Relaxed structures from a DFT study of these cases:
- a C vacancy with added 3 H near the interface of SiO2 on the polar faces of 4H-SiC
- a C vacancy near the interface of SiO2 on the polar faces of 4H-SiC

They can include metastable forms and reference structures, such as a clean host or a free molecule. Learned potentials proposed many of the starting structures, and made any amorphous part.

A periodic cell (C90H11O63Si120, charge -1), relaxed in r2SCAN:
284
Lattice="11.0972 0 0 -0.4268 11.089 0 -0.8096 0.6209 25.9901" pbc="T T T"
C 4.053 4.654 0.488
C 4.925 1.652 0.634
C 3.164 7.646 0.614
C 7.952 1.058 0.727
C 1.878 2.401 0.741
C 0.963 5.318 0.712
C 6.15 6.883 0.686
C 8.269 9.046 0.694
C 2.311 10.58 0.742
C 10.843 0.129 0.752
C 10.003 3.068 0.77
C 7.024 3.907 0.763
C 9.174 6.084 0.8
C 0.175 8.308 0.787
C 5.295 9.835 0.771
Si 3.618 2.917 1.221
Si 2.746 5.873 1.156
Si 6.588 2.193 1.34
Si 5.731 5.149 1.283
Si 7.846 7.34 1.344
Si 4.87 8.106 1.324
Si 1.888 8.839 1.33
Si 7.024 10.34 1.266
Si 1.452 0.681 1.367
Si 0.596 3.596 1.368
Si 8.728 4.335 1.38
Si -0.234 6.603 1.42
Si 9.976 9.518 1.37
Si 4.026 11.062 1.354
Si 9.624 1.383 1.486
C 3.612 2.921 3.144
C 2.743 5.868 3.103
C 1.461 0.69 3.244
C 6.587 2.17 3.223
C 0.608 3.628 3.24
C 8.728 4.374 3.248
C 5.722 5.134 3.179
C 7.868 7.34 3.222
C 4.871 8.095 3.204
C 1.897 8.829 3.214
C 9.992 9.541 3.248
C 7.026 10.332 3.183
C 4.027 11.058 3.229
C 9.594 1.407 3.318
C -0.231 6.592 3.269
Si 3.177 1.201 3.848
Si 5.303 3.408 3.832
Si 2.329 4.151 3.8
Si 7.434 5.615 3.844
Si 4.442 6.365 3.812
Si 1.486 7.097 3.833
Si 6.584 8.593 3.834
Si 6.162 0.45 3.86
Si 0.204 1.916 3.911
Si 8.291 2.651 3.885
Si 10.438 4.863 3.879
Si 9.575 7.824 3.88
Si 3.598 9.329 3.859
Si 0.611 10.048 3.871
Si 8.718 10.771 3.895
C 6.16 0.439 5.75
C 3.176 1.202 5.744
C 5.308 3.407 5.725
C 2.329 4.162 5.695
C 7.444 5.618 5.728
C 4.449 6.372 5.712
C 1.479 7.105 5.72
C 6.585 8.589 5.732
C 3.598 9.33 5.749
C 0.196 1.919 5.782
C 8.291 2.65 5.76
C 10.438 4.87 5.754
C 9.579 7.829 5.759
C 0.613 10.054 5.76
C 8.716 10.775 5.774
Si 5.732 5.137 6.343
Si 1.479 0.691 6.399
Si 9.575 1.417 6.386
Si 6.574 2.16 6.388
Si 3.598 2.933 6.362
Si 0.639 3.651 6.371
Si 8.726 4.378 6.367
Si 2.748 5.88 6.351
Si -0.223 6.598 6.363
Si 7.861 7.348 6.36
Si 4.877 8.097 6.373
Si 1.898 8.824 6.382
Si 10.005 9.553 6.398
Si 7.005 10.303 6.404
Si 4.025 11.057 6.401
C 3.581 2.961 8.224
C 0.645 3.647 8.248
C 8.733 4.372 8.239
C 5.739 5.147 8.214
C 2.741 5.897 8.232
C -0.218 6.597 8.238
C 7.864 7.353 8.234
C 1.48 0.687 8.282
C 9.581 1.409 8.254
C 6.567 2.151 8.258
C 4.883 8.104 8.271
C 1.892 8.822 8.268
C 10.007 9.552 8.28
C 7.006 10.307 8.297
C 4.014 11.055 8.287
Si 6.99 3.87 8.83
Si 4.027 4.683 8.842
Si 9.16 6.124 8.827
Si 7.877 0.947 8.934
Si 1.92 2.417 8.919
Si 10.049 3.121 8.851
Si 1.058 5.364 8.898
Si 6.164 6.862 8.887
Si 3.178 7.606 8.909
Si 0.192 8.312 8.903
Si 8.29 9.066 8.91
Si 5.288 9.84 8.943
Si 2.327 10.538 8.931
Si -0.658 11.281 8.912
Si 4.81 1.726 8.987
H 5.72 1.365 10.589
C 10.1 3.094 10.713
C 7.015 3.85 10.677
C 4.069 4.867 10.703
C 9.165 6.11 10.678
C 7.994 0.913 10.845
C 1.935 2.351 10.825
C 1.076 5.342 10.811
C 6.177 6.862 10.786
C 3.183 7.633 10.819
C 0.178 8.272 10.795
C 8.291 9.044 10.804
C 2.28 10.474 10.818
C -0.648 11.247 10.804
C 5.29 9.857 10.857
H 3.627 3.958 11.086
Si 8.759 4.34 11.107
Si 1.462 0.633 11.43
Si 5.794 5.107 11.379
Si 2.762 5.93 11.441
Si -0.256 6.54 11.4
Si 7.888 7.299 11.394
Si 1.868 8.79 11.44
Si 10.01 9.527 11.405
Si 9.651 1.415 11.464
Si 3.753 2.147 11.452
Si 6.715 2.144 11.487
H 5.106 2.805 11.54
Si 0.67 3.599 11.463
Si 4.898 8.096 11.475
Si 7.033 10.301 11.455
Si 3.917 10.983 11.623
C 8.752 4.298 12.834
C 1.49 0.63 13.302
C 5.816 5.031 13.261
C 2.796 5.819 13.346
C -0.28 6.5 13.305
C 7.905 7.238 13.294
C 1.872 8.75 13.325
C 10.016 9.525 13.278
C 7.032 10.249 13.347
C 9.615 1.424 13.448
C 6.659 2.123 13.428
C 0.588 3.59 13.412
C 4.924 8.015 13.422
C 3.589 2.82 13.541
C 4.014 10.876 13.532
Si 7.643 5.396 13.801
Si 8.379 2.84 13.908
Si 10.214 4.757 13.855
Si 4.561 6.251 13.918
Si 1.427 7.019 13.912
Si 9.6 7.78 13.86
Si 0.614 10.002 13.915
Si 8.74 10.752 13.943
Si 6.177 0.377 14.001
Si 0.249 1.841 14.013
Si 5.343 3.347 13.957
Si 2.289 4.121 14.022
Si 6.667 8.494 13.974
Si 3.177 1.087 14.051
Si 3.554 9.146 14.089
C 8.747 4.385 15.159
H 1.273 7.07 15.362
O 9.541 7.917 15.496
O 6.088 0.386 15.623
O 5.558 3.593 15.596
O 2.005 4.456 15.646
O 4.78 6.115 15.559
O 6.991 8.536 15.614
O 0.633 10.161 15.569
O 8.742 10.495 15.581
O 2.95 0.928 15.68
O 0.434 1.628 15.685
O 3.3 8.84 15.699
Si 8.491 8.982 16.141
H 8.73 4.436 16.245
Si 1.504 0.488 16.262
Si 5.19 4.864 16.517
H 10.401 1.731 17.1
Si 2.403 5.064 17.093
Si 6.22 0.72 17.173
O 2.437 6.68 17.164
Si 3.065 8.176 17.161
O 7.439 1.764 17.343
O 3.886 4.499 17.411
O 6.266 5.249 17.664
O 8.75 8.939 17.716
O 4.881 1.435 17.764
O 4.531 8.137 17.834
O 6.065 10.384 17.919
O 1.188 11.454 17.868
O 10.014 1.515 17.962
O 2.078 9.049 18.112
O 1.495 4.499 18.314
Si 8.606 2.139 18.391
O 8.726 3.761 18.525
O 8.952 6.468 18.714
Si 5.567 9.034 18.669
Si 8.386 7.971 18.951
Si 1.468 10.28 18.969
O 6.776 8.038 19.069
Si 4.554 2.186 19.163
O 2.99 2.557 19.324
Si 5.874 5.011 19.255
O 5.482 3.457 19.443
Si 8.696 5.061 19.49
Si 1.873 3.664 19.659
H 4.823 5.906 19.73
O 0.053 9.98 19.678
O 8.158 1.446 19.787
O 4.846 9.509 20.025
O 7.22 5.21 20.14
O 0.519 2.967 20.217
O 2.498 10.634 20.195
O 4.974 1.124 20.302
O 9.031 8.571 20.295
O 9.795 4.854 20.651
Si 4.051 10.732 20.692
Si 10.072 9.678 20.836
O 2.414 4.645 20.867
Si 8.659 1.16 21.287
Si -0.523 3.59 21.305
O 9.237 10.976 21.323
O 9.513 2.467 21.743
O 1.041 6.701 21.746
O -0.246 9.03 22.1
O 7.337 0.929 22.214
Si 1.642 5.248 22.165
O 4.509 10.654 22.247
O 0.404 4.218 22.501
Si 0.189 7.635 22.76
Si 5.609 11.528 23.072
O 9.956 6.796 23.191
O 2.53 5.519 23.491
O 5.208 1.586 23.819
O 1.143 7.912 24.044
O 8.817 4.472 24.086
O 4.111 3.719 24.215
O 9.756 2.05 24.313
O 5.074 6.012 24.296
O 3.93 8.204 24.258
O 6.67 8.269 24.267
O 2.366 10.129 24.315
O 8.7 10.395 24.324
O 6.152 10.675 24.319
O -0.01 11.262 24.32
O 2.616 1.601 24.352
Si 9.576 5.886 24.464
Si 3.675 5.194 24.597
Si 4.068 2.223 24.744
Si 5.314 7.534 24.812
Si 2.435 8.577 24.759
Si 7.31 9.689 24.836
Si 1.49 11.338 24.892
Si 9.624 11.645 24.882
Si 8.784 3.138 25.039
O 7.432 2.158 25.315
O -0.105 5.678 25.272
O 8.534 6.777 25.339
H 0.986 3.032 25.636
H 6.247 4.514 25.659
H -0.657 8.886 25.682
H 4.454 10.468 25.669

A periodic cell (C90H11O63Si120, charge -1), relaxed in r2SCAN:
284
Lattice="11.0972 0 0 -0.4268 11.089 0 -0.8096 0.6209 25.9901" pbc="T T T"
C 4.071 4.628 0.489
C 4.938 1.629 0.628
C 3.181 7.617 0.608
C 10.861 0.1 0.741
C 7.972 1.03 0.712
C 1.894 2.373 0.737
C 0.981 5.292 0.708
C 6.17 6.854 0.677
C 8.288 9.015 0.679
C 2.327 10.55 0.735
C 10.023 3.043 0.762
C 7.045 3.881 0.75
C 9.194 6.057 0.795
C 0.194 8.278 0.78
C 5.314 9.806 0.76
Si 3.633 2.891 1.218
Si 2.763 5.846 1.154
Si 7.045 10.31 1.249
Si 6.608 2.166 1.323
Si 5.751 5.121 1.274
Si 7.865 7.31 1.334
Si 4.889 8.075 1.313
Si 1.905 8.809 1.324
Si 4.044 11.033 1.34
Si 1.469 0.652 1.36
Si 0.614 3.569 1.364
Si 8.748 4.309 1.37
Si -0.214 6.576 1.419
Si 9.995 9.488 1.359
Si 9.645 1.355 1.473
C 3.628 2.891 3.14
C 2.759 5.838 3.101
C 1.479 0.659 3.237
C 6.609 2.141 3.206
C 0.625 3.6 3.238
C 8.747 4.349 3.239
C 5.742 5.102 3.168
C 7.889 7.308 3.213
C 4.891 8.059 3.193
C 1.916 8.797 3.209
C 10.015 9.511 3.238
C 7.05 10.3 3.165
C 4.047 11.025 3.214
C 9.618 1.378 3.304
C -0.209 6.564 3.27
Si 6.186 0.417 3.833
Si 3.196 1.167 3.835
Si 5.322 3.378 3.816
Si 2.344 4.123 3.796
Si 7.449 5.584 3.84
Si 4.46 6.326 3.803
Si 1.508 7.067 3.841
Si 6.606 8.559 3.817
Si 3.618 9.293 3.842
Si 0.224 1.887 3.906
Si 8.317 2.624 3.865
Si 10.455 4.837 3.878
Si 9.594 7.796 3.877
Si 0.633 10.018 3.868
Si 8.744 10.742 3.878
C 6.191 0.403 5.717
C 3.199 1.161 5.732
C 8.323 2.626 5.736
C 5.324 3.369 5.708
C 2.34 4.13 5.694
C 7.451 5.585 5.73
C 4.464 6.321 5.7
C 1.505 7.073 5.737
C 6.606 8.552 5.711
C 3.623 9.284 5.729
C 0.217 1.891 5.779
C 10.452 4.848 5.754
C 9.597 7.802 5.756
C 0.639 10.025 5.761
C 8.748 10.749 5.752
Si 6.616 2.13 6.329
Si 3.605 2.9 6.334
Si 4.899 8.04 6.343
Si 1.499 0.664 6.403
Si 9.596 1.388 6.38
Si 0.646 3.627 6.374
Si 8.738 4.354 6.367
Si 5.739 5.092 6.354
Si 2.771 5.838 6.373
Si -0.204 6.576 6.37
Si 7.877 7.316 6.357
Si 1.926 8.798 6.392
Si 10.029 9.527 6.394
Si 7.043 10.267 6.367
Si 4.056 11.001 6.353
C 6.619 2.12 8.192
C 3.59 2.903 8.202
C 0.646 3.632 8.249
C 8.737 4.35 8.238
C 5.732 5.082 8.237
C -0.201 6.588 8.243
C 7.875 7.319 8.23
C 4.904 8.025 8.221
C 7.056 10.267 8.243
C 4.072 10.989 8.246
C 1.502 0.674 8.291
C 9.591 1.387 8.251
C 2.766 5.838 8.268
C 1.936 8.813 8.285
C 10.035 9.534 8.274
Si 4.889 1.67 8.711
Si 9.175 6.103 8.833
Si 7.882 0.904 8.915
Si 1.912 2.412 8.934
Si 10.042 3.106 8.856
Si 7.001 3.832 8.852
Si 4.028 4.592 8.929
Si 1.058 5.349 8.913
Si 6.177 6.795 8.888
Si 3.206 7.562 8.914
Si 0.226 8.309 8.91
Si 8.325 9.033 8.901
Si 5.369 9.73 8.851
Si 2.375 10.55 8.948
Si -0.644 11.267 8.918
H 4.798 1.798 10.176
C 10.032 3.097 10.715
C 6.981 3.763 10.696
C 9.174 6.102 10.681
C 5.49 9.573 10.707
C 7.885 0.891 10.821
C 1.85 2.45 10.834
C 3.995 4.584 10.83
C 1.043 5.358 10.82
C 6.187 6.742 10.786
C 3.211 7.574 10.82
C 0.24 8.321 10.796
C 8.339 9.017 10.796
C 2.405 10.615 10.839
C -0.657 11.277 10.81
H 4.662 10.216 10.995
Si 8.706 4.328 11.119
Si 1.48 0.714 11.432
Si 5.757 5.004 11.398
Si -0.246 6.582 11.402
Si 7.891 7.272 11.39
Si 1.961 8.863 11.432
Si 10.041 9.543 11.405
Si 7.062 10.251 11.436
Si 9.579 1.426 11.456
Si 0.577 3.643 11.464
Si 2.757 5.841 11.459
Si 4.938 7.973 11.456
Si 6.543 2.041 11.597
Si 3.525 2.856 11.687
Si 4.307 0.57 11.778
H 5.156 2.813 11.767
C 8.723 4.342 12.847
C 1.472 0.715 13.309
C 5.801 5.074 13.293
C -0.286 6.559 13.305
C 7.897 7.275 13.29
C 1.881 8.836 13.305
C 10.016 9.572 13.279
C 7.007 10.278 13.33
C 9.575 1.46 13.435
C 0.542 3.652 13.429
C 2.763 5.886 13.373
C 4.912 8.065 13.404
C 6.655 2.17 13.544
C 3.983 11.031 13.594
C 3.522 2.999 13.66
Si 7.625 5.444 13.815
Si 8.361 2.892 13.936
Si 10.184 4.82 13.863
Si 4.537 6.307 13.932
Si 1.419 7.113 13.9
Si 9.591 7.829 13.858
Si 0.615 10.076 13.907
Si 8.717 10.786 13.937
Si 6.168 0.424 14.042
Si 0.199 1.897 14.008
Si 5.341 3.423 14.034
Si 6.653 8.528 13.963
Si 3.129 1.21 14.099
Si 2.202 4.249 14.112
Si 3.551 9.253 14.056
C 8.741 4.448 15.174
H 1.262 7.198 15.349
O 9.525 7.956 15.496
O 4.751 6.187 15.573
O 6.97 8.56 15.605
O 0.646 10.23 15.564
O 8.718 10.522 15.576
O 2.877 1.094 15.728
O 0.349 1.672 15.683
O 5.547 3.668 15.67
O 1.861 4.585 15.713
O 3.317 8.926 15.672
O 5.697 11.414 15.67
Si 8.463 9.01 16.139
Si 1.449 0.569 16.276
H 8.734 4.511 16.26
Si 5.149 4.954 16.556
H 10.355 1.779 17.087
Si 2.344 5.18 17.139
Si 3.071 8.273 17.138
Si 6.223 0.734 17.201
O 2.404 6.793 17.177
O 7.42 1.806 17.356
O 3.824 4.589 17.415
O 6.212 5.35 17.711
O 8.703 8.959 17.717
O 4.869 1.448 17.765
O 4.538 8.198 17.809
O 1.545 0.436 17.883
O 9.996 1.578 17.967
O 6.085 10.431 17.998
O 2.11 9.166 18.094
Si 8.584 2.182 18.404
O 1.468 4.612 18.382
O 8.686 3.802 18.548
O 8.916 6.5 18.738
Si 5.547 9.073 18.698
Si 8.352 8.005 18.966
Si 1.447 10.351 18.969
O 6.744 8.072 19.121
Si 4.535 2.219 19.151
O 2.969 2.603 19.289
Si 5.842 5.059 19.296
O 5.458 3.495 19.423
Si 8.665 5.096 19.519
Si 1.866 3.707 19.674
O 0.042 9.987 19.671
O 8.153 1.472 19.797
H 4.787 5.93 19.806
O 4.771 9.533 20.028
O 0.51 3.006 20.226
O 7.192 5.24 20.178
O 2.455 10.714 20.212
O 4.949 1.169 20.305
O 9.01 8.609 20.303
O 9.774 4.885 20.672
Si 4.015 10.781 20.697
Si 10.069 9.698 20.838
O 2.434 4.64 20.907
Si 8.663 1.182 21.292
Si -0.535 3.621 21.314
O 9.254 11.007 21.331
O 1.052 6.71 21.748
O 9.505 2.494 21.752
O -0.251 9.034 22.096
O 7.343 0.936 22.218
Si 1.646 5.259 22.185
O 4.493 10.691 22.246
O 0.395 4.242 22.514
Si 0.191 7.641 22.755
Si 5.618 11.528 23.074
O 9.965 6.792 23.191
O 2.526 5.534 23.515
O 5.239 1.585 23.846
O 1.141 7.915 24.043
O 8.84 4.452 24.08
O 4.084 3.698 24.198
O 3.943 8.17 24.249
O 2.628 1.57 24.344
O 9.791 2.029 24.306
O 5.088 5.98 24.293
O 6.685 8.239 24.254
O 2.397 10.106 24.315
O 8.711 10.375 24.311
O 6.161 10.642 24.298
O 0.008 11.222 24.313
Si 9.596 5.868 24.457
Si 3.68 5.177 24.599
Si 4.072 2.206 24.741
Si 5.331 7.504 24.801
Si 2.45 8.552 24.752
Si 7.323 9.663 24.819
Si 1.507 11.307 24.886
Si 9.644 11.617 24.87
Si 8.814 3.114 25.028
O 7.467 2.125 25.302
O -0.086 5.658 25.267
O 8.553 6.755 25.335
H 1.002 3.006 25.632
H 6.27 4.491 25.646
H -0.636 8.851 25.675
H 4.472 10.436 25.658

A periodic cell (C90H11O63Si120, charge -1), relaxed in r2SCAN:
284
Lattice="11.0972 0 0 -0.4268 11.089 0 -0.8096 0.6209 25.9901" pbc="T T T"
C 4.065 4.629 0.491
C 4.934 1.628 0.629
C 3.174 7.618 0.611
C 10.854 0.101 0.744
C 7.964 1.032 0.717
C 1.888 2.374 0.738
C 0.975 5.293 0.711
C 6.163 6.855 0.682
C 8.28 9.017 0.685
C 2.32 10.551 0.737
C 10.016 3.043 0.766
C 7.037 3.882 0.757
C 9.186 6.059 0.798
C 0.185 8.28 0.783
C 5.307 9.807 0.764
Si 3.627 2.891 1.219
Si 2.757 5.847 1.157
Si 6.6 2.167 1.329
Si 5.743 5.123 1.28
Si 7.857 7.313 1.34
Si 4.882 8.076 1.318
Si 1.897 8.81 1.326
Si 7.037 10.311 1.256
Si 4.037 11.034 1.344
Si 1.462 0.652 1.361
Si 0.608 3.57 1.366
Si 8.741 4.31 1.374
Si -0.222 6.577 1.421
Si 9.987 9.49 1.364
Si 9.637 1.355 1.478
C 3.623 2.892 3.141
C 2.754 5.838 3.106
C 1.471 0.659 3.237
C 6.601 2.143 3.212
C 0.62 3.601 3.24
C 8.74 4.351 3.242
C 5.734 5.105 3.176
C 7.879 7.311 3.22
C 4.884 8.062 3.198
C 1.907 8.797 3.211
C 10.004 9.512 3.243
C 7.04 10.302 3.172
C 4.039 11.026 3.218
C 9.609 1.378 3.309
C -0.218 6.565 3.272
Si 6.177 0.419 3.841
Si 3.187 1.169 3.835
Si 5.315 3.381 3.823
Si 2.34 4.122 3.8
Si 7.442 5.587 3.846
Si 4.453 6.332 3.814
Si 1.5 7.065 3.84
Si 6.596 8.563 3.829
Si 3.609 9.293 3.845
Si 0.216 1.888 3.906
Si 8.309 2.626 3.869
Si 10.449 4.837 3.879
Si 9.585 7.797 3.881
Si 0.623 10.018 3.869
Si 8.73 10.743 3.888
C 6.177 0.409 5.727
C 3.188 1.164 5.729
C 8.316 2.628 5.739
C 5.319 3.375 5.716
C 2.339 4.128 5.699
C 7.446 5.588 5.734
C 4.459 6.333 5.716
C 1.497 7.067 5.733
C 6.594 8.559 5.726
C 3.609 9.284 5.729
C 0.209 1.891 5.777
C 10.448 4.845 5.754
C 9.588 7.801 5.76
C 0.626 10.023 5.761
C 8.729 10.749 5.767
Si 6.608 2.136 6.34
Si 3.605 2.897 6.344
Si 1.49 0.663 6.397
Si 9.589 1.39 6.38
Si 0.645 3.624 6.374
Si 8.736 4.356 6.366
Si 5.733 5.1 6.361
Si 2.766 5.837 6.377
Si -0.212 6.572 6.369
Si 7.868 7.32 6.364
Si 4.888 8.058 6.37
Si 1.912 8.79 6.384
Si 10.015 9.526 6.398
Si 7.018 10.273 6.395
Si 4.038 11.003 6.35
C 9.59 1.39 8.248
C 6.617 2.131 8.204
C 3.599 2.897 8.216
C 0.652 3.625 8.248
C 8.741 4.354 8.237
C 5.73 5.1 8.243
C -0.208 6.578 8.241
C 7.864 7.327 8.236
C 4.034 10.993 8.223
C 1.49 0.666 8.282
C 2.764 5.833 8.272
C 4.89 8.059 8.261
C 1.913 8.792 8.271
C 10.015 9.531 8.278
C 7.016 10.28 8.285
Si 4.893 1.651 8.736
Si 7.007 3.852 8.843
Si 9.167 6.109 8.833
Si 7.888 0.919 8.921
Si 1.921 2.397 8.927
Si 10.049 3.106 8.853
Si 4.033 4.59 8.931
Si 1.059 5.341 8.913
Si 6.163 6.822 8.898
Si 3.192 7.558 8.921
Si 0.204 8.297 8.906
Si 8.297 9.043 8.91
Si 5.303 9.787 8.936
Si 2.343 10.52 8.92
Si -0.651 11.263 8.913
H 4.728 1.63 10.197
C 10.059 3.099 10.713
C 7.025 3.854 10.688
C 9.171 6.122 10.681
C 7.935 0.921 10.824
C 1.889 2.408 10.828
C 4.018 4.573 10.832
C 1.052 5.341 10.821
C 6.16 6.814 10.793
C 3.19 7.555 10.825
C 0.195 8.289 10.794
C 8.291 9.042 10.801
C 5.282 9.79 10.833
C 2.321 10.505 10.802
C -0.646 11.265 10.802
Si 8.749 4.358 11.119
Si 1.493 0.67 11.415
Si 5.76 5.061 11.394
Si -0.251 6.562 11.404
Si 7.877 7.293 11.394
Si 1.903 8.795 11.427
Si 10.015 9.539 11.4
Si 7.005 10.287 11.438
H 5.595 1.007 11.495
Si 9.619 1.421 11.453
H 5.137 2.574 11.542
Si 0.613 3.619 11.461
Si 2.77 5.821 11.46
Si 4.895 8.066 11.467
Si 6.707 2.181 11.555
Si 3.577 2.813 11.632
Si 3.965 11.052 11.603
C 8.75 4.332 12.848
C 1.493 0.673 13.282
C 5.818 5.063 13.288
C -0.278 6.535 13.307
C 7.903 7.267 13.294
C 1.882 8.791 13.308
C 10.02 9.555 13.273
C 7.022 10.277 13.334
C 9.604 1.448 13.438
C 0.571 3.625 13.421
C 2.782 5.852 13.374
C 4.919 8.042 13.418
C 6.678 2.176 13.5
C 4.016 10.936 13.521
C 3.562 2.94 13.598
Si 7.644 5.433 13.813
Si 8.389 2.881 13.938
Si 10.21 4.798 13.865
Si 4.552 6.286 13.932
Si 1.427 7.071 13.908
Si 9.599 7.813 13.856
Si 0.623 10.042 13.896
Si 8.733 10.777 13.933
Si 6.177 0.414 14.008
Si 3.177 1.14 14.012
Si 0.238 1.87 13.999
Si 5.36 3.403 14.014
Si 6.659 8.522 13.966
Si 2.24 4.199 14.091
Si 3.558 9.198 14.074
C 8.761 4.431 15.176
H 1.268 7.143 15.357
O 9.536 7.946 15.493
O 6.083 0.382 15.633
O 2.945 1.009 15.65
O 5.548 3.639 15.65
O 4.764 6.159 15.574
O 6.983 8.562 15.607
O 0.657 10.202 15.551
O 8.733 10.519 15.573
O 0.419 1.654 15.671
O 1.914 4.524 15.7
O 3.304 8.886 15.688
Si 8.48 9.007 16.135
Si 1.513 0.535 16.241
H 8.752 4.491 16.261
Si 5.165 4.921 16.55
H 10.394 1.756 17.088
Si 2.366 5.128 17.132
Si 6.22 0.736 17.177
O 2.414 6.742 17.179
Si 3.067 8.228 17.151
O 7.439 1.783 17.341
O 3.85 4.553 17.423
O 6.236 5.312 17.698
O 8.733 8.957 17.711
O 4.88 1.453 17.767
O 4.535 8.167 17.822
O 1.192 11.501 17.85
O 6.072 10.41 17.936
O 10.017 1.555 17.959
O 2.094 9.109 18.107
Si 8.602 2.161 18.39
O 1.48 4.562 18.367
O 8.704 3.783 18.535
O 8.937 6.487 18.721
Si 5.562 9.059 18.674
Si 8.376 7.994 18.951
Si 1.468 10.332 18.958
O 6.767 8.064 19.087
Si 4.552 2.21 19.163
O 2.986 2.582 19.312
Si 5.862 5.045 19.287
O 5.474 3.486 19.441
Si 8.686 5.082 19.501
Si 1.874 3.683 19.679
O 0.054 10.017 19.666
O 8.165 1.454 19.784
H 4.811 5.927 19.786
O 4.819 9.531 20.018
O 0.52 2.98 20.232
O 7.215 5.232 20.164
O 2.486 10.686 20.195
O 4.973 1.154 20.307
O 9.035 8.598 20.287
O 9.794 4.871 20.655
Si 4.041 10.763 20.69
Si 10.081 9.697 20.828
O 2.43 4.635 20.902
Si 8.663 1.171 21.286
Si -0.529 3.606 21.311
O 9.252 10.994 21.33
O 9.503 2.485 21.746
O 1.049 6.701 21.749
O -0.238 9.03 22.084
O 7.342 0.929 22.211
Si 1.644 5.25 22.184
O 4.504 10.671 22.243
O 0.396 4.23 22.513
Si 0.191 7.638 22.754
Si 5.618 11.523 23.071
O 9.961 6.794 23.191
O 2.525 5.524 23.514
O 5.229 1.579 23.833
O 1.14 7.912 24.043
O 8.834 4.454 24.084
O 4.09 3.697 24.204
O 2.624 1.573 24.347
O 9.777 2.028 24.308
O 5.083 5.982 24.296
O 3.937 8.172 24.253
O 6.678 8.243 24.259
O 2.389 10.107 24.316
O 8.709 10.372 24.316
O 6.161 10.649 24.304
O 0.002 11.228 24.315
Si 9.59 5.872 24.459
Si 3.678 5.175 24.601
Si 4.071 2.204 24.741
Si 5.324 7.506 24.806
Si 2.444 8.553 24.756
Si 7.319 9.664 24.825
Si 1.501 11.309 24.888
Si 9.636 11.618 24.874
Si 8.804 3.116 25.032
O 7.454 2.131 25.307
O -0.093 5.661 25.27
O 8.546 6.758 25.338
H 0.997 3.006 25.633
H 6.26 4.493 25.652
H -0.647 8.854 25.679
H 4.466 10.437 25.662
